Computed values

ωB97M-V//ωB97X-D3(BJ) gives gaseous SiF2(NiPr2) (name: (diisopropylamido)difluorosilicon) a Si 3p share of the extra electron's orbital in the relaxed anion of 39 %, a Si 3s share of the extra electron's orbital in the relaxed anion of 33 %, a F 2p share of the extra electron's orbital in the relaxed anion of 11 %, a N 2p share of the extra electron's orbital in the relaxed anion of 5 %, a share of the extra electron's orbital in the relaxed anion that lies outside the free atoms' occupied shells of 4 % and a root-mean-square radius of the extra electron's orbital in the relaxed anion of 1.8 Å.
ωB97M-V/SMD//B3LYP-D4 gives HF attack on cyclic Si(OH)₂O(SiH₂O) (a molecular model of strained SiO₂) in aqueous solution with cleavage of the Si–O bond at Si(OH)₂-O (with 3 extra explicit water molecules and 1 M etchant, via an associative route) (remark: this method missed its lab check) a Gibbs energy barrier at 25 °C (largest rise from the reactants or any minimum reached first) of 29.8 kJ/mol, a log10 of the Eyring rate per bond in s⁻¹ (25 °C, 1 mol/L of etchant) of 7.6 and a log10 of the second-order Eyring rate constant per bond in L mol⁻¹ s⁻¹ (25 °C, dilute limit) of 7.6.
rev-vdW-DF2 gives MoCpN(CO) adsorbed on Mo(110) (remark: this method missed its lab check) a formation energy (against Mo(s), CH4(g), H2O(g), NH3(g) and H2(g)) of 3.42 eV.
r2SCAN on RPBE geometries predicts that Si_Fe at the 1/2⟨111⟩ screw dislocation in cubic Fe [Im-3m] (b = 1/2⟨111⟩, ξ ∥ ⟨111⟩, defect repeated periodically every 7.4 Å along the line) (remark: this method missed its lab check; relaxed with another moment than this method's; functionals differ widely in iron; may be wrong, to judge by measurements) has a binding energy to the dislocation (positive if they attract) of -0.03 eV.
HSE06 on r2SCAN geometries gives an O atom (bonded to 2 In and 1 Ga; 2.95 Å from the defect) at an O vacancy (charge 0; the missing O was bonded to 2 Ga and 1 Zn; nearest metals Ga at 1.4 Å, Ga at 1.5 Å, Zn at 2.1 Å, Ga at 2.8 Å and Ga at 3.7 Å) in amorphous InGaZnO_x (In/Ga/Zn molar ratio 2/1/1) (remark: such values missed their lab check; a learned potential made the glass) a quadrupole coupling C_Q of ¹⁷O of 5.13 MHz.
B2GP-PLYP-D3(BJ)//ωB97X-D3(BJ) predicts that the electron-induced heterolytic cleavage CoBr(CO) → Co(CO)⁺ + Br⁻ in the gas phase (remark: not checked against measurements) has a thermochemical threshold energy at 0 K of 7.77 eV.
LC-ωPBE-D3(BJ)/SMD//B3LYP-D4 gives the aqueous cleavage of the Si-Cl bond of Si(OH)3-Cl by F⁻ (3 further explicit waters, etchant at 1 mol/L, an alternative to the lowest path found, direct path with no adduct) (remark: this method missed its lab check) a Gibbs energy barrier at 25 °C (largest rise from the reactants or any minimum reached first) of 39.2 kJ/mol.
transition-state theory on HSE06-D3(BJ)//r2SCAN+rVV10 with a CCSD(T) cluster correction gives the etch step (*C)3SiH + H2O(g) + H2O(g) → (*C)3Si(OH) + H2(g) + H2O(g) (H2O replacing H, with a second H2O as the proton's relay) on H-terminated 4H-SiC(0001) (one H per surface Si atom) (in-plane cell area of 0.98 nm²) (remark: r2SCAN+rVV10 missed its lab check on barriers; on the hexagonally stacked one of this polytype's two terraces) a log10 of the rate constant of crossing the barrier in s⁻¹ (from the adsorbed state, 25 °C) of -16.0, a log10 of the rate constant of crossing the barrier in s⁻¹ (from the adsorbed state, 250 °C) of -5.6 and a log10 of the rate constant of crossing the barrier in s⁻¹ (from the adsorbed state, 600 °C) of -0.2.
LAK on r2SCAN geometries gives an O atom (bonded to 2 In and 1 Zn; 2.75 Å from the defect) at an O vacancy (charge 0; the missing O was bonded to 1 In and 2 Zn; nearest metals In at 1.7 Å, Zn at 1.7 Å, Zn at 2.6 Å, In at 3.5 Å and In at 3.6 Å) in amorphous InZnO_x (In/Zn = 5/1) (remark: such values missed their lab check; a learned potential made the glass) a quadrupole coupling C_Q of ¹⁷O of 4.52 MHz.
r2SCAN + a Boltzmann size-effect model gives tetragonal Cu₂ScSi₂ [I4/mmm] ((110) single crystal, in-plane transport perpendicular to [1-10], fully diffuse surface scattering (p = 0)) (remark: not checked against measurements; its bulk resistivity comes from a calculation that missed its lab check) a thin-film resistivity at 295 K (5 nm thick) of 27.9 μΩ cm, a thin-film resistivity at 295 K (10 nm thick) of 19.7 μΩ cm and a thin-film resistivity at 295 K (20 nm thick) of 15.1 μΩ cm.
HSE06 ΔSCF on r2SCAN geometries gives Mg incorporated on the Al sublattice neighboring O incorporated on the N sublattice in wurtzite AlN [P6₃mc] (charge 0, atom: O with 3 Al at 1.89 to 1.91 Å and 1 Mg at 2.08 Å, part of the defect) (remark: such values missed their lab check) a core-level O 1s binding-energy shift (relative to O on N's site at charge +1) of -0.85 eV.
transition-state theory on HSE06-D3(BJ)//r2SCAN+rVV10 predicts that the reaction SiMe2(NMe2)2 → SiC6H18N2(H)* (in which the surface's O-H bond parts, with what it took from the surface in brackets; SiMe2(NMe2)2 = bis(dimethylamino)dimethylsilane) on amorphous MoO3 with 4.1 OH per nm² (a model of molybdenum's native oxide) (1.46 nm² cell, gas at 10 Pa) (remark: r2SCAN+rVV10 missed its lab check on sticking probabilities; an electron probably moves on adsorption; no saddle was found; one patch of a glass that a learned potential made; the adsorbed molecule is an ion) has a log10 of the forward rate per site in s⁻¹, ignoring the reverse reaction (250 °C) of 4.3.
optB86b-vdW gives an AbC AbC-stacked parallel PtSe₂-on-HfS₂ heterobilayer (site order bottom to top, uppercase = anion, coherently strained layers) (remark: not checked against measurements) a valence band maximum relative to the vacuum above of -5.717 eV and a conduction band minimum relative to the vacuum above of -5.291 eV.
DFT-r2SCAN gives Na on a lattice site in cubic C [Fd-3m] (q = +1, 2 unpaired spins) (remark: rough, as its spin state depends on the k-points) a displacement of Na from the lattice site of 0.02 Å.
RPBE ΔSCF on r2SCAN+rVV10 geometries gives a C atom (bonded to 3 H and Pt, and to 2 Ru of the surface) of intact adsorbed Pt(MeCp)Me3 on clean (110)-oriented RuAl surface (surface concentration Γ = 1.00 nm⁻²) (remark: its lab check passed, but had no case like this; partly dissociated, with a bond stretched by over 18%; at best metastable, as a reacted form is lower) a core-level C 1s binding energy (from the Fermi level, calibrated to one measured line) of 284.28 eV.
DFT-r2SCAN gives O vacancy in the vicinity of the a-InGa₃Zn₂O₈/a-Al₂O₃ interface (interface 1, depth 0.3 Å into a-InGa₃Zn₂O₈, CN(Al) = 1, CN(Ga) = 1, CN(Zn) = 1) (remark: one site in one model; includes a wider rearrangement of the stack; not converged with the cell's size; a lower structure may be missing; the same calculation in HSE06 missed its lab check) an effective correlation energy U (charge +1) of -0.95 eV.